Q: What does PBEsol ΔSCF on r2SCAN+rVV10 geometries give for a surface Hf atom (bonded to 4 O and 2 F, and to F of the adsorbate; 0.9 Å below the adsorbate-free surface's top heavy atom) beside intact adsorbed SiF4 on fluorinated (001)-oriented m-HfO2 slab with 7.6 bridge-bonded F atoms per nm² (coverage 0.95 per nm²) (remark: its lab check passed, but had no case like this; one of several forms of this termination; the surface is metastable, as it has a lower form; at best metastable, as a reacted form is lower; less sure for a transition metal in a compound)?
A: The ΔBE(Hf 4f7/2) vs. the substrate peak is 0.39 eV.